Simulation summary

[r²SCAN] FeB (Cmcm) (remark: doubtful: it includes the strain energy of another functional's geometry): formation energy = -0.26 eV per atom; vs lab value: FeB (orthorhombic, Pnma): formation enthalpy = -72.8 kJ/mol (298 K)
[r²SCAN] GaInSb2 (P3m1, #156), 1 + 1 superlattice: formation energy = -0.20 eV per atom
[SCAN] Ni2GeSi (P21/m, #11) (remark: doubtful: it includes the strain energy of another functional's geometry): formation energy = -0.42 eV per atom
[PET-OMat-S+D3(BJ) (machine-learned potential)] InGaSSe, sheet: formation energy = -0.51 eV per atom
[r²SCAN] CaSrN (P2/c, #13), 2 + 2 superlattice: formation energy = -0.80 eV per atom
[SevenNet-0 (machine-learned potential)] HCaOCl (P63mc, #186): formation energy = -2.20 eV per atom
[r²SCAN] MoZr2 (Fmmm, #69) (remark: doubtful: it includes the strain energy of another functional's geometry): formation energy = 0.09 eV per atom
[SevenNet-l3i5 (machine-learned potential)] ZnCd2N2 (I4/mmm, #139): formation energy = 0.44 eV per atom
[r2SCAN+D3(BJ)+SOC] WSSe, atomically thin sheet (remark: doubtful: it includes the strain energy of another functional's geometry): formation energy = -0.68 eV per atom
[r²SCAN] WSeTe (P-6m2, #187) (remark: doubtful: it includes the strain energy of another functional's geometry): formation energy = -0.31 eV per atom
[WC] Ti2Ta2CN (Cmmm), 1 + 1 superlattice (remark: doubtful: it includes the strain energy of another functional's geometry): formation energy = -0.91 eV per atom
[r²SCAN] CoFeB2 (Pmn21, #31) (remark: doubtful: it includes the strain energy of another functional's geometry): formation energy = -0.25 eV per atom